Computed values

Formula  Space group  Case  Theory  Remark  Result
fcc Ni (110)  -  d_slab = 6.2 Å  PBEsol  -  DOS within ~0.2 eV of EF 1.893 states/eV per atom; spin polarisation near the Fermi level -81.29 %; maximum local spin moment 0.800 μB
Ga6P5As  Cm  neutral Ga monovacancy (site 6 of 6), cell size N_atoms = 36  PBE+D3(BJ)  -  calculated width of the largest electronic gap close to EF 0.216 eV; calculated gap between the highest occupied and lowest unoccupied levels 0.000 eV
Ga2TeSe  P3m1  neutral Te monovacancy (site 2 of 2), 32-atom supercell, referenced to the pure elements  LDA  doubtful: it includes the strain energy of another functional's geometry  formation energy E_f 2.50 eV
Al2CS  R3m  -  MACE-MPA-0 (machine-learned potential)  -  volume 15.6 Å³/atom
Ga5AlP3As3  Pm  Te-on-As substitution (site 2 of 3), 1 out of 6  LDA  doubtful: it includes the strain energy of another functional's geometry  substitutional energy 1.16 eV
Au  Fm-3m  neutral interstitial B atom, 27-atom supercell, referenced to the pure elements  PBE  doubtful  formation energy E_f 1.53 eV
CuAu-ordered Ga2AsP  -  -  PBEsol  doubtful: it includes the strain energy of another functional's geometry  mixing enthalpy with respect to F-43m GaP and F-43m GaAs 7.794 meV per atom
Ta2NbIr (110)  Fm-3m  d_slab = 9.0 Å  WC  -  calculated bandgap energy 0.00 eV